We ran HISS on N occupying the oxygen site in amorphous 2:1:2 In-Ga-Zn oxide (O site, original bond lengths Ga–O 1.94 Å, Zn–O 1.98 and 1.99 Å, In–O 2.22 Å) (remark: a learned potential made the glass; not checked against measurements, and a related check on crystals missed; one site in one model) and found that its O vacancy filling energy relative to ½N$_2$ (q = 0 empty, q = -1 filled, E$_F$ at the CBM, negative if exothermic) is -1.01 eV and its O vacancy filling energy relative to ½N$_2$ (q = +2 empty, q = -1 filled, E$_F$ at the CBM, negative if exothermic) is -1.73 eV.

When the reaction CNC(CH3)NC* + O* → CNC(CH2)NC* + OH* on Co(0001) is calculated with rev-vdW-DF2 (remark: not checked against measurements), the reaction energy for separately adsorbed reactants and products is 0.92 eV.

When SiF$_4$ + Al(CH$_3$)$_3$ → SiF$_3$CH$_3$ + Al(CH$_3$)$_2$F (gas-phase ligand exchange) is calculated with transition-state theory with Eckart tunneling on CCSD(T)//ωB97X-D3(BJ) (remark: not checked against measurements), the log₁₀ of the rate coefficient in cm³ molecule⁻¹ s⁻¹ at 100 °C in the high-pressure limit is -20.1, the log₁₀ of the rate coefficient in cm³ molecule⁻¹ s⁻¹ at 200 °C in the high-pressure limit is -18.9, the log₁₀ of the rate coefficient in cm³ molecule⁻¹ s⁻¹ at 300 °C in the high-pressure limit is -18.0 and the log₁₀ of the rate coefficient in cm³ molecule⁻¹ s⁻¹ at 400 °C in the high-pressure limit is -17.4.

We ran binary-encounter-Bethe (BEB) theory on Hartree-Fock orbitals with an ωB97M-V threshold on gaseous GeH3(NEtMe) (name: (ethylmethylamino)germane) (remark: not checked against measurements) and found that its Maxwellian EII rate coefficient at kT_e = 2 eV is 4.4e-16 m³/s, its Maxwellian EII rate coefficient at kT_e = 3 eV is 3.1e-15 m³/s, its Maxwellian EII rate coefficient at kT_e = 5 eV is 2e-14 m³/s and its Maxwellian EII rate coefficient at kT_e = 10 eV is 1e-13 m³/s.

We ran HSE06 on r²SCAN+rVV10 geometries on Ce-doped antipolar orthorhombic Pbca HfO$_2$ with 6.25% of the cation sites occupied by Ce (in-plane lattice fixed to the polar phase's (111) plane at -2% biaxial strain, most stable orientation of this phase, one Hf$_{30}$Ce$_2$O$_{64}$ special quasirandom structure) (remark: not checked against measurements) and found that its calculated bandgap energy (counting any defect levels) is 4.28 eV.

When the reaction H2O(g) → O(surface) + H2(g) on Ru(0001) surface carrying 11.9 adsorbed oxygen atoms per nm², with no termination before adsorption (0.76 nm² slab cell) is calculated with RPBE//r²SCAN+rVV10 (remark: r2SCAN+rVV10 missed its lab check), the average reaction energy from zero to this coverage is 0.32 eV.

When HfO$_2$ (monoclinic, P21/c) (no applied stress or strain) is calculated with RPA@r²SCAN on r²SCAN+rVV10 geometries (remark: not checked against measurements), the E − E_Pca2_1 is -45.1 meV per formula unit.

When an added Ir atom in a-W$_2$N (relaxed from the largest voids, site-averaged) is calculated with DFT (r2SCAN) (remark: a learned potential made the glass), the atoms-in-molecules (AIM) charge on Ir in its relaxed site is -0.83 e, the QTAIM atomic volume of Ir at the equilibrium position is 18.5 Å^3, the atomic magnetic moment of Ir at a local energy minimum is 0.0 μB and the nearest-neighbor distance of Ir in the relaxed structure is 2.31 angstrom.

We ran r²SCAN + spin-orbit coupling on Ca$_5$Au$_3$ (I4/mcm, No. 140) (r²SCAN geometry) and found that its Sharvin conductance per unit area through the (001) plane is 0.222 ×10¹⁵ S/m², its Sharvin conductance per unit area through the (100) plane is 0.233 ×10¹⁵ S/m², its Sharvin conductance per unit area through the (110) plane is 0.240 ×10¹⁵ S/m², its Sharvin conductance per unit area through the (101) plane is 0.236 ×10¹⁵ S/m² and its Sharvin conductance per unit area through the (111) plane is 0.243 ×10¹⁵ S/m².

When Li on Zn's site next to S on O's site in wurtzite ZnO (P63mc) (charge -1, atom: Li with 3 O at 1.93 to 1.94 Å and 1 S at 2.27 Å, part of the defect) is calculated with r²SCAN ΔSCF (remark: such values missed their lab check, which had only other elements), the Li 1s core-level shift with respect to Li_Zn in the -1 charge state is -0.08 eV, the Li 1s initial-state CLS vs. Li_Zn (q = -1) is 0.18 eV and the final-state relaxation contribution to the Li 1s BE shift (reference: Li on the Zn sublattice at charge -1) is -0.26 eV.

We ran r²SCAN ΔSCF on r²SCAN+rVV10 geometries on a surface Ti atom (bonded to 2 H and 8 Si, and to B of the adsorbate; level with the adsorbate-free surface's top heavy atom) beside intact adsorbed B2H6 on bare C54-TiSi2(001) (coverage 0.64 per nm²) (remark: its lab check passed, but had no case like this; the thin slab distorts; the surface is metastable, as it has a lower form; its calibration, in a metal, may not carry over; at best metastable, as a reacted form is lower) and found that its E$_B$(Ti 2p3/2) (E$_F$ = 0, calibrated to one experimental line) is 453.80 eV.

We ran a collision-limit estimate on ωB97M(2)//PBE0-D3(BJ) on the gas-phase reaction BHI2 → BI2 + H (remark: not checked against measurements) and found that its log10 of an upper bound on the high-pressure rate constant in s⁻¹ at 200 °C is -30.3, its log10 of an upper bound on the high-pressure rate constant in s⁻¹ at 300 °C is -22.1 and its log10 of an upper bound on the high-pressure rate constant in s⁻¹ at 400 °C is -16.3.

We ran PBE0-D3(BJ)//ωB97X-D3(BJ) on the gas-phase bond fission of AlBr$_2$I yielding AlBrI + Br (remark: not checked against measurements) and found that its BDE at 0 K is 4.05 eV.

When antifluorite dirhodium phosphide is calculated with hybrid DFT (HSE06) (remark: not checked against measurements), the S$_F$, summed over both spins is 31.6 Å⁻², the v$_F$ (Fermi-surface average) is 10.8 ×10⁵ m/s and the N(E$_F$) is 0.255 states/(eV atom).

When the removal of one surface atom as SiF4(g) on initially bare CoSi2(111), ending in a Si-Co-Si trilayer, after adsorbing 16.4 F per nm² (1.10 nm² slab cell) is calculated with RPBE//r²SCAN+rVV10 (remark: not checked against measurements; a rebuilt layer, which a real surface needn't reach; an upper bound; r2SCAN+rVV10's magnetism here may be an artefact), the ΔE$_{removal}$ at the most favorable site found, with any ligands drawn from the surface is -0.55 eV.

When interstitial lanthanum diffusion in baddeleyite (zirconium(IV) oxide) (path: the lowest for long-range travel along one line, charge +3) is calculated with DFT-PBEsol (remark: a rival form or path lies close; not checked against measurements), the lowest principal value of the migration dipole tensor, P$_{saddle}$ − ⟨P$_{ground}$⟩ with the ground state averaged over its orientations (positive when it dilates the lattice) is -12.5 eV, the middle principal value of the elastic dipole difference between the transition state and the orientational average of the ground state, positive for expansion is -8.2 eV and the largest principal value of the saddle-point elastic dipole tensor relative to the orientationally averaged ground-state dipole tensor (positive for lattice expansion) is 1.4 eV.

When an O atom (bonded to 2 In and 1 Ga; 3.11 Å from the defect) at an O vacancy holding one H (charge -1; as H on metal; the missing O was bonded to 2 In and 1 Ga; nearest metals Ga at 1.7 Å, In at 2.3 Å, In at 2.4 Å, Ga at 3.1 Å and In at 3.2 Å) in amorphous In-Ga-O with In:Ga = 1:1 is calculated with HSE06 on r²SCAN geometries (remark: such values missed their lab check; a learned potential made the glass; metals trap two of the electrons, and in HSE06 such forms are almost never as stable as charge +1), the ¹⁷O C_Q is 5.33 MHz.

When the etch step (*O)2SiF2 + COF2(g) → (*O)SiF3 + *OCOF (COF2 breaking the Si-O back bond; once the site has reacted with 1 HF) on OH-terminated SiO$_2$(101) (α-cristobalite, single silanols, 4.9 OH nm⁻²) (A$_{cell}$ = 1.63 nm²) is calculated with HSE06-D3(BJ)//r²SCAN+rVV10 with a ωB97M-V cluster correction (remark: r2SCAN+rVV10 missed its lab check on barriers), the E$_a$ (from the adsorbed state) is 2.16 eV, the ΔE‡ measured from the separated reactants is 1.76 eV and the reverse barrier is 1.92 eV.

We ran DFT-PBEsol on polar orthorhombic ZrO$_2$ (space group 29) with cation-site In at 6.25% and compensating O vacancies on 1.56% of the O sublattice (single-domain (001) epitaxial film at -2% in-plane biaxial strain, single Zr$_{30}$In$_2$O$_{63}$ SQS, 1 ∥ long axis, 3 ∥ polarization defined relative to the fluorite phase) (remark: not checked against measurements) and found that its stiffness tensor element c$_{11}$ is 409 GPa, its stiffness tensor element c$_{22}$ is 373 GPa, its stiffness tensor element c$_{33}$ is 395 GPa, its stiffness tensor element c$_{23}$ is 148 GPa, its stiffness tensor element c$_{13}$ is 137 GPa and its stiffness tensor element c$_{12}$ is 189 GPa.

We ran DFT-PBEsol on V$_{Si}$ in MnP-type nickel monosilicide (remark: not checked against measurements) and found that its lowest principal value of the force dipole tensor (positive when it dilates the crystal) is -8.8 eV, its median of the three elastic dipole tensor eigenvalues (positive when the crystal tends to expand) is -7.2 eV and its largest principal value of the elastic dipole tensor (positive for lattice expansion) is -2.2 eV.

We ran scalar-relativistic Hartree-Fock on an isolated neutral Ni–I atom pair (lowest-energy electronic solution found, vs. two non-interacting atoms) (remark: not checked against measurements) and found that its pair potential V(r) at r = 0.7 Å is 695.1 eV, its pair potential V(r) at r = 0.8 Å is 429.1 eV, its pair potential V(r) at r = 0.9 Å is 265.2 eV, its pair potential V(r) at r = 1 Å is 162.8 eV, its pair potential V(r) at r = 1.1 Å is 102.1 eV and its pair potential V(r) at r = 1.2 Å is 65.99 eV.

We ran B2GP-PLYP-D3(BJ)//ωB97X-D3(BJ) on gaseous OsOF2⁻ (doublet, anion of: difluorooxoosmium) and found that its quartet–doublet electronic energy gap (E$_Q$ − E$_D$) is 0.43 eV.

When Al(N(CH3)2)(CH3)2 adsorbed on Mo(111) is calculated with detailed balance with unit sticking on RPBE//rev-vdW-DF2 (remark: the same calculation in rev-vdW-DF2 missed its lab check on binding energies), the desorption rate constant at 200 °C, log10(k/s⁻¹) is -1.5, the desorption rate constant at 300 °C, log10(k/s⁻¹) is 2.1 and the desorption rate constant at 400 °C, log10(k/s⁻¹) is 4.7.

We ran hybrid DFT (HSE06) on substitutional Nb at the W site in a freestanding 2H-WSe$_2$ monolayer under a tensile biaxial strain of 4% (remark: such values missed their lab check) and found that its donor level (0/+) above E$_v$ is -0.24 eV, its donor level (0/+) below E$_c$ is 1.72 eV, its CTL (+1/0) w.r.t. vacuum is -5.83 eV, its acceptor level (−/0) above E$_v$ is 0.56 eV, its acceptor level (−/0) below E$_c$ is 0.93 eV and its CTL (0/-1) w.r.t. vacuum is -5.04 eV.

When anatase-phase TiO$_2$ in which 1 Be and 2 Ta replace Ti atoms in a cell of 8 formula units (relaxed to zero stress, lowest-energy configuration sampled, SG P1, axes as in ideal anatase, a ≤ b) is calculated with r²SCAN+rVV10 (remark: not checked against measurements), the lattice parameter along the a axis is 3.780 angstrom, the lattice parameter b is 3.811 angstrom, the cell length c is 9.641 angstrom, the V per formula unit is 34.72 Å^3 and the greatest deviation of any interaxial angle from 90° is 0.9 deg.

We ran DFT (LDA) on TiO$_2$ anatase ((001) film, -1% epitaxial strain, I41/amd phase, ideal anatase axes, a ≤ b, monodomain, at constant strain and T = 0 K) (remark: the same calculation in r2SCAN+rVV10 missed its lab check) and found that its average total (electronic + ionic) dielectric constant is 38.7, its static dielectric constant ε$_s$ normal to the film plane is 27.4, its static dielectric tensor component ε$_{aa}$ is 44.3, its static dielectric constant along b is 44.3 and its static permittivity ε$_c$ is 27.4.

When LiPt (P$\bar{6}$m2, No. 187) is calculated with RPBE + Boltzmann transport with electron-phonon scattering (remark: the same calculation in r2SCAN missed its lab check on Hall coefficients for a constant mean free path; so anisotropic that a polycrystal's value can lie far from the mean), the ordinary low-field Hall coefficient R$_H$ for B ∥ a at 295 K (negative for electrons) is -1.16 ×10⁻¹⁰ m³/C, the low-field ordinary Hall coefficient R$_H$ at 295 K for B ∥ c is 2.32 ×10⁻¹⁰ m³/C and the orientationally averaged weak-field ordinary Hall coefficient at 295 K is 0.005 ×10⁻¹⁰ m³/C.

We ran r²SCAN-D4//ωB97X-D3(BJ) on electron-attachment-induced NH$_2$ loss from gas-phase Mo(NH$_2$)$_4$ giving Mo(NH$_2$)$_3$⁻ (remark: not checked against measurements) and found that its 0 K thermochemical threshold energy is 2.56 eV.

We ran rev-vdW-DF2 on P in place of one Si atom 5.6 Å below the Si-terminated ZrSi2(021) surface (axes c < a < b) and found that its P height above the topmost atoms of the clean surface is -5.57 angstrom, its P offset from the lattice site is 0.08 angstrom, its minimum P–Si interatomic distance is 2.40 angstrom, its minimum P–Zr interatomic distance is 2.69 angstrom, its atoms-in-molecules (AIM) charge of phosphorus is -1.33 e and its largest shift in a host atom's position is 0.16 angstrom.

We ran DFT (r2SCAN) on a Ga atom (neighbours O at 1.83, 1.84 and 1.87 Å; nearest metal In at 2.95 Å; 1.89 Å from the defect) with the most spin in its sphere at an O vacancy holding one H (charge 0; as H on metal; the missing O was bonded to 1 In and 2 Ga; nearest metals Ga at 1.9 Å, In at 1.9 Å, Ga at 2.1 Å, Ga at 3.1 Å and Ga at 3.6 Å) in amorphous multicomponent oxide with In, Ga and Zn cations in a mole ratio of 2:3:1 (remark: not checked against measurements; a learned potential made the glass; this method's Ga and In couplings were 30 to 70% too small in two measured radicals; the isotropic part lacks core polarization; this form is never the stable one in HSE06) and found that its Ga-69 isotropic HFCC is 1740 MHz, its smallest-magnitude ⁶⁹Ga A-tensor principal value is 1680 MHz, its ⁶⁹Ga hyperfine tensor eigenvalue of second-largest magnitude is 1681 MHz and its largest-magnitude principal value of the ⁶⁹Ga hyperfine tensor is 1859 MHz.

When the MoSi$_2$(10$\bar{1}$1) surface reaction PF$_3$* → PF$_2$* + F* (hexagonal crystal structure, Si-terminated slab) is calculated with harmonic transition-state theory on RPBE//rev-vdW-DF2, the log10 of the rate constant of the forward reaction in s⁻¹ at 200 °C is 7.6, the log10 of the rate constant of the forward reaction in s⁻¹ at 300 °C is 8.4, the log10 of the rate constant of the forward reaction in s⁻¹ at 400 °C is 9.1 and the log10 of the reactive sticking coefficient at 300 °C is -5.7.

We ran RPBE + transition-state theory with a kT/h prefactor on Si dangling-bond defect of the N_2O≡Si type near the interface of Si$_2$N$_2$O on Si(001) (3.5 Å into the amorphous Si2N2O from interface 1, total charge 0, reaction: Si• + HF → Si-F + H) (remark: one path at one site in one model; the released atom ends up bonded, not free; an end point may not be fully relaxed; not checked against measurements) and found that its decadic logarithm of the forward rate constant in 1/s, corrected for zero-point energy, at 125 °C is 3.9, its decadic logarithm of the forward rate constant in 1/s, corrected for zero-point energy, at 400 °C is 7.8, its log10 of the backward rate constant in s⁻¹, including ZPE correction, at 125 °C is -4.8 and its log10 of the backward rate constant in s⁻¹, including ZPE correction, at 400 °C is 2.6.